First-principles data

V2W3N5 (P-6m2); r²SCAN (remark: doubtful: it includes the strain energy of another functional's geometry); formation energy: -0.7 eV per atom
AlB2-type ZrB2 (P6/mmm), +2.4% uniaxial strain along [11-20]; GGA-PBE (remark: without LO-TO splitting); highest Γ-point phonon frequency: 757 cm⁻¹